r²SCAN+rVV10 run on HBr adsorbed on tetragonal SrTiO3(001) with a hydroxylated SrO termination carrying 3.3 OH shared between two Sr atoms and 3.3 lattice OH per square nanometre, molecular adsorption, coverage 0.83 nm⁻² (remark: the real surface's reconstruction is left out; the surface is metastable, as it has a lower form; at best metastable, as a reacted form is lower in r2SCAN+rVV10) finished: net Bader charge of the adsorbate = -0.02 e, adsorption-induced vacuum level shift = -0.15 eV
PBEsol on HSE06 geometries run on cubic boron nitride, vacant nitrogen site adjacent to a silicon dopant on a boron site (Va_N–Si_B), charge 0, spin 1, about C3v symmetry, nucleus: Si with 3 N at 1.85 Å and 3 B at 2.18 Å, part of the defect and with the most spin (remark: the isotropic part lacks core polarization) finished: ²⁹Si Fermi contact term = 17.8 MHz, ²⁹Si anisotropic HFCC A_aniso (A∥ = A_iso + 2A_aniso) = 12.0 MHz
r²SCAN+rVV10 with HSE06 band edges run on cubic ordered Mg0.75Cd0.25Te (P-43m, cubic), ruthenium dopant on a magnesium site (Ru_Mg), ordered alloy (remark: such peaks were too low in GaN) finished: PL peak position for radiative hole capture by the -1 charge state = 1.64 eV
harmonic transition-state theory on r²SCAN+rVV10//rev-vdW-DF2 run on breakdown of Al(C2H5)Cl2 already adsorbed on Al/Ru-terminated RuAl(110) into AlCl2* and C2H5* (remark: the same calculation in rev-vdW-DF2 missed its lab check on barriers; the slab's lower magnetic state isn't used) finished: log10 of the forward rate coefficient in s⁻¹ at 200 °C = 8.4, log10 of the forward rate coefficient in s⁻¹ at 300 °C = 9.2, log10 of the forward rate coefficient in s⁻¹ at 400 °C = 9.7, log10 of the backward rate constant in site⁻¹ s⁻¹ at 300 °C and unit coverages = 8.5, log10 of the reactive sticking coefficient at 300 °C = 0.0
ωB97X-D3(BJ) run on the transition state of the gas-phase protolysis WOCl4 + HN(CH3)2 → WO(N(CH3)2)Cl3 + HCl, singlet path finished: length of the breaking W–Cl bond = 2.87 angstrom, MBO(W–Cl) for the breaking bond = 0.36, length of the breaking H–N bond = 1.50 angstrom, MBO(H–N) for the breaking bond = 0.21, W-N distance (forming bond) = 2.05 angstrom, Mayer bond order of the incipient W···N bond = 0.86
r2SCAN run on Si dangling bond (backed by three Si) with Al in place of the Si near the interface of SiO2 on Si0.75Ge0.25(001) strained to Si, located in Si0.75Ge0.25, interface 2 at a distance of 0.8 Å (remark: one site in one model; not checked against measurements) finished: passivation reaction energy (negative if exothermic) exchanging atoms with fcc Al and Si (Fermi level at mid-gap of Si0.75Ge0.25) = -0.17 eV
HSE06-D3(BJ)//r²SCAN+rVV10 with a ωB97M-V cluster correction run on α-cristobalite SiO2(101) slab with 4.9 single Si–OH groups per square nanometer of surface, reaction O-Si(NMe2)3* + NH3 → O-Si(NH2)(NMe2)2* + HNMe2 (co-reactant's ligand exchange; following O-H* + Si(NMe2)4 → O-Si(NMe2)3* + HNMe2; the grafted Si is bonded to one O of the surface), A_cell = 1.63 nm² (remark: r2SCAN+rVV10 missed its lab check on barriers; a higher saddle may lie on the way) finished: E(TS) − E(adsorbed reactants) = 1.49 eV, transition-state energy relative to the separated reactants = 0.89 eV, reverse barrier height measured from the adsorbed product state = 1.43 eV
PBEsol on r²SCAN+rVV10 geometries run on CoSi2(001)/Pca2_1-Hf0.5Zr0.5O2(001)/CoSi2(001) junction in short circuit with Si termination of both electrodes, 8 cation planes thick, ordered alloy, fluorite-type CoSi2 strained to fit the film, abrupt single-domain model, polarization counted from cubic fluorite, with 1/2 O removed and 1/2 F added for each outermost cation at its top interface, polarized toward the top interface (remark: the same calculation in HSE06 missed its lab check; the electrode is strained by up to 5.1%) finished: electron barrier height for polarization directed away from the interface = 1.35 eV, φ_Bn at the interface where P points from the film into the electrode = 1.58 eV, φ_Bp at the interface where P points from the electrode into the film = 2.68 eV, Φ_p (P pointing toward the interface) = 2.44 eV
r²SCAN+rVV10 run on borosilicate glass with an atomic ratio B:Si = 4:15 (modeled as Si30B8O72), one NH3 molecule, most stable site in a single supercell, center 2.13 Å from the nearest unperturbed host atom, shortest guest–host distance d(N–B) = 1.66 Å, static (remark: the glass is a bond-switching model) finished: rigid-host harmonic ω_max of the guest = 3510 cm^-1, 2nd largest harmonic wavenumber of the guest species with the host immobilized = 3490 cm^-1, 3rd highest guest harmonic frequency in the frozen-host approximation = 3390 cm^-1, rigid-host harmonic frequency ω of guest mode 4 (in descending order of frequency) = 1640 cm^-1, rigid-host harmonic frequency ω of guest mode 5 (in descending order of frequency) = 1620 cm^-1, rigid-host harmonic frequency ω of guest mode 6 (in descending order of frequency) = 1350 cm^-1
HSE06 (relaxed in HSE06) run on N occupying the oxygen site in amorphous 2:2:1 In-Ga-Zn oxide, O site, first coordination shell in the undefected structure: 2 Ga (1.85, 1.86 Å) + 1 In (2.25 Å) (remark: a learned potential made the glass; not checked against measurements, and a related check on crystals missed; one site in one model) finished: E_c − ε(0/1+) = 0.58 eV, ε(0/1+) − E_v = 1.92 eV
r²SCAN + T-matrix and Boltzmann transport run on zinc-blende GaAs (F-43m), interstitial Ti, charge +1, 3 unpaired electrons, no free-carrier scattering, 1e20 defects/cm³ (remark: this method missed its lab check on dopants that give free carriers; the defect's scattering is probably a little low; leaves out scattering by the defect's spin or reorientation) finished: decrease in the lattice contribution to the thermal conductivity at 300 K = 34 %, thermal resistivity increment ΔW (300 K) = 12 m K/kW
binary-encounter-Bethe (BEB) theory on G0W0 levels//ωB97X-D3(BJ) run on gaseous NEtMe, name: ethylmethylaminyl radical (remark: this method missed its lab check) finished: σ_max (total electron-impact ionization) = 11.1 Å²